First-principles data

r²SCAN run on TaNb2C2 (Immm) finished: product of resistivity and electron mean free path along the least favourable axis = 25.2 ×10⁻¹⁶ Ω m²
r²SCAN run on Au7Mg12Ca2 (P-6) finished: product of resistivity and electron mean free path along the least favourable axis = 19.8 ×10⁻¹⁶ Ω m²
r²SCAN run on PdY2Si3 (Imm2) finished: product of resistivity and electron mean free path along the least favourable axis = 22.4 ×10⁻¹⁶ Ω m²
r²SCAN run on Cr4W3V (P4/mmm) finished: product of resistivity and electron mean free path along the least favourable axis = 15.9 ×10⁻¹⁶ Ω m², charge-current spin polarization P_j = -28 %